- rhombohedral Sc2InGaO6 [R3], uniaxially strained by -2.25% along [11-20], zero transverse strain: PBE average nearest-neighbor distance ⟨dNN⟩ 2.018 Å, distance from indium to the closest atom in its first coordination shell 2.123 Å, longest In–neighbour distance in the first coordination sphere 2.298 Å
- rhombohedral InGaAsSb [R3m]: PET-MAD-S 1.6 (machine-learned potential) volume per atom 28.6 Å³/atom
- orthorhombic ordered MnGa0.5Al0.5 [Pmmm], antiferromagnetic order between adjacent (100) planes: PBE volume per atom 13.6 Å³/atom
- tetragonal Cr2Ga [I4/mmm]: SevenNet-l3i5 (machine-learned potential) volume per atom 12.6 Å³/atom
- Si4Ge3C [P-43m], +3% biaxial strain in the (001) plane: r²SCAN volume per atom 18.7 Å³/atom
- VWTe4, nanosheet: PBEsol average nearest-neighbor distance ⟨dNN⟩ 2.671 Å, thickness between the outermost atoms 3.650 Å, lattice parameter a 3.483 Å, b 6.056 Å, mean V-site bond distance (CN = 6) 2.670 Å
- Hf3Nb3Al2C4 [P-3m1], +1.5% uniaxial strain along [0001]: PBE avg. transverse strain εT -0.309 %
- orthorhombic zinc silicon nitride [Pna21], at 15 gigapascals: r²SCAN calculated minimum direct band gap 4.636 eV
- monoclinic Mo2Re2S5Se3 [Pm], shear strain of +3% between the [010] and [001] directions: PBE+D3(BJ) τ_shear 0.693 GPa
- rhombohedral YLuScAlO6 [R3]: MACE-MPA-0 (machine-learned potential) compression modulus 168 GPa
- trigonal AuAg3In4 [P3m1]: PBE (remark: doubtful: it includes the strain energy of another functional's geometry) enthalpy of formation 0.04 eV/atom
- hexagonal cobalt monotelluride [P63/mmc], at 1 gigapascals: PBEsol lattice parameter a 3.843 Å, c lattice constant 5.188 Å, crystallographic density Dx 9.336 g cm⁻³, average nearest-neighbor distance ⟨dNN⟩ 2.570 Å, mean Co-site bond distance (CN = 8) 2.576 Å [lab value: CoTe (B8, P63/mmc) at ambient pressure: density = 8.77 g/cm³; CoTe (NiAs type, P63/mmc) at ambient pressure: a = 3.886, c = 5.36 Å]